Simulation summary

When a neutral missing vanadium atom (site 2 of 3) in V3W3N4 [P4mm, No. 99] (supercell size: 40 atoms, reference: pure elements) is calculated with HSE06 hybrid DFT (remark: doubtful: it includes the strain energy of another functional's geometry), the formation energy is 2.4 eV.
When a neutral missing S atom (site 1 of 2) in a sheet of ZrS2Br2 (supercell size: 30 atoms, reference: pure elements) is calculated with r2SCAN meta-GGA, the formation energy is 0.3 eV.
We ran r2SCAN meta-GGA on a neutral Pt vacancy in Ir3Pt [P4/mmm] (48-atom cell, Ir-rich) and found that its formation energy is 1.4 eV.
We ran r2SCAN+SOC on a neutral missing Sb atom in La4SbN2 [P2_1/m, No. 11] (supercell size: 28 atoms, reference: pure elements) (remark: doubtful: it includes the strain energy of another functional's geometry) and found that its formation energy is 3.7 eV.
We ran BEEF-vdW on a neutral Bi vacancy (site 1 of 3) in La2RhAgBi4 [P-4m2] (32-atom cell, from the pure elements) (remark: doubtful: it includes the strain energy of another functional's geometry) and found that its formation energy is 0.9 eV.
We ran r2SCAN+rVV10 on a neutral missing Sc atom (6-fold site) in Sc3AlO6 [C2/m, No. 12] (supercell size: 40 atoms, reference: pure elements) (remark: doubtful: it includes the strain energy of another functional's geometry) and found that its formation energy is 12.9 eV.
When a neutral Te-on-As antisite in Sr4As2Te [I4_1/amd, No. 141] (supercell size: 28 atoms, reference: pure elements) is calculated with r2SCAN meta-GGA, the formation energy is -0.1 eV.
When a neutral Pt-on-Ge antisite (7-fold site) in Y2PtAl6Ge4 [R-3m] (52-atom cell, from the pure elements) is calculated with DFT (PBEsol), the formation energy is -1.0 eV.
We ran SevenNet-0 (machine-learned potential) on a neutral Ti vacancy in Ti2TaSn [P4/mmm] (32-atom cell, from the pure elements) and found that its formation energy is 1.6 eV.
When a neutral Au-on-Mg antisite in BaMgAu [P-6m2, No. 187] (supercell size: 24 atoms, reference: pure elements) is calculated with r2SCAN meta-GGA, the formation energy is -1.0 eV.
When a neutral Si vacancy in Sc4Ga3Si [Pmm2] (32-atom cell, from the pure elements) is calculated with HSE06 hybrid DFT (remark: doubtful: it includes the strain energy of another functional's geometry), the formation energy is 2.9 eV.
We ran vdW-DF3-opt2 on a neutral missing Mg atom in Ca2MgSbBi [Cmc2_1, No. 36] (supercell size: 30 atoms, reference: pure elements) (remark: doubtful: it includes the strain energy of another functional's geometry) and found that its formation energy is 2.0 eV.
We ran SevenNet-l3i5 (machine-learned potential) on a neutral missing N atom in Zr3CN [R3m, No. 160] (supercell size: 35 atoms, reference: pure elements) and found that its formation energy is 3.1 eV.
We ran mBEEF on a neutral missing Se atom (next to 3 In and 3 Sb) in a sheet of InSbSe3 (supercell size: 20 atoms, reference: pure elements) (remark: doubtful: it includes the strain energy of another functional's geometry) and found that its formation energy is 1.6 eV.
When a neutral Sb interstitial in In4Al2P5Sb [P1] (48-atom cell, from the pure elements) is calculated with LAK (remark: doubtful: it includes the strain energy of another functional's geometry), the formation energy is 5.2 eV.
When a neutral As-on-Zn antisite in LaAuZnAs2 [P3m1] (45-atom cell, from the pure elements) is calculated with DFT (PBEsol), the formation energy is 1.6 eV.
We ran HSE06 hybrid DFT on a neutral missing Ca atom (next to 8 Ca and 6 Sr) in Sr3Ca4 [I4/mmm, No. 139] (supercell of 35 atoms, under calcium-rich conditions) (remark: doubtful: it includes the strain energy of another functional's geometry) and found that its formation energy is 0.7 eV.
We ran HSE06 hybrid DFT on a neutral O self-interstitial in LiVO2 [I4_1/amd, No. 141] (supercell size: 32 atoms, reference: pure elements) (remark: doubtful: it includes the strain energy of another functional's geometry) and found that its formation energy is 2.6 eV.
We ran N12 on a neutral Cs self-interstitial in Cs2PdSeTe [Imm2, No. 44] (supercell size: 35 atoms, reference: pure elements) (remark: doubtful: it includes the strain energy of another functional's geometry) and found that its formation energy is 1.4 eV.
We ran DFT (PBEsol) on a neutral Ga-on-P antisite in GaAlPSb [P2/m, No. 10] (supercell size: 32 atoms, reference: pure elements) and found that its formation energy is 0.7 eV.
We ran r2SCAN meta-GGA on a neutral Ar interstitial in Mg2Pt6B [P4/mmm] (36-atom cell, from the pure elements) and found that its formation energy is 6.2 eV.
We ran HSE06 hybrid DFT on a neutral Ta-on-Si antisite in TaNb2SiC4 [P3m1] (32-atom cell, from the pure elements) (remark: doubtful: it includes the strain energy of another functional's geometry) and found that its formation energy is -0.5 eV.
When a neutral missing Rh atom (site 2 of 4) in Ta2MoRh9 [P4/mmm, No. 123] (supercell size: 48 atoms, reference: pure elements) is calculated with r2SCAN+SOC (remark: doubtful: it includes the strain energy of another functional's geometry), the formation energy is 2.9 eV.
We ran r2SCAN meta-GGA on a neutral missing Ta atom (8-fold site) in Ta5BGe3 [P6_3/mcm, No. 193] (supercell size: 36 atoms, reference: pure elements) and found that its formation energy is 0.7 eV.
When a neutral Si-on-Ni antisite (next to 12 Ni, 1 Si and 1 Y) in YNi11Si [C2/m, No. 12] (supercell size: 26 atoms, reference: pure elements) is calculated with HSE06 hybrid DFT (remark: doubtful: it includes the strain energy of another functional's geometry), the formation energy is -0.6 eV.
When a neutral missing Co atom (site 3 of 3) in Hf2ZrCo9 [C2/m, No. 12] (supercell size: 36 atoms, reference: pure elements) is calculated with DFT (PBEsol), the formation energy is 2.0 eV.
When a neutral missing Sr atom in SrPd2Au4 [I4/mmm, No. 139] (supercell size: 28 atoms, reference: pure elements) is calculated with PET-OMAD-S (machine-learned potential), the formation energy is 3.6 eV.
We ran DFT (PBEsol) on a neutral missing Cu atom in Ba2NiCu [R3m, No. 160] (supercell size: 28 atoms, reference: pure elements) and found that its formation energy is 0.4 eV.
When a neutral missing Fe atom (site 4 of 5) in Fe5Co5PtNi [Imm2, No. 44] (supercell size: 24 atoms, reference: pure elements) is calculated with r2SCAN meta-GGA, the formation energy is 2.7 eV.
When a neutral missing Al atom (site 3 of 6) in GaAl6P4As3 [R3m, No. 160] (supercell size: 42 atoms, reference: pure elements) is calculated with SevenNet-l3i5+D3(BJ) (machine-learned potential), the formation energy is 3.8 eV.
When a neutral missing Ga atom in Hf2Cu3Ga [Fmmm, No. 69] (supercell size: 36 atoms, reference: pure elements) is calculated with PET-OMat-S (machine-learned potential), the formation energy is 1.9 eV.
We ran HSE06 hybrid DFT on a neutral Ga-on-B antisite (site 1 of 5) in Ga2B5P6Sb [R3m, No. 160] (supercell size: 42 atoms, reference: pure elements) (remark: doubtful: it includes the strain energy of another functional's geometry) and found that its formation energy is -0.3 eV.